Computed values

When Zr at the Al position adjacent to Si at the Al position in wurtzite aluminum nitride (P6_3mc, #186) (charge +1, spin 1/2, about C1 symmetry, nucleus: Al with 4 N at 1.86 to 1.95 Å, 3.27 Å from the atom with the most spin) is calculated with HSE06 (remark: the sign means little, as η is near 1), the ²⁷Al quadrupolar coupling constant is 4.38 MHz and the quadrupole asymmetry parameter is 0.95.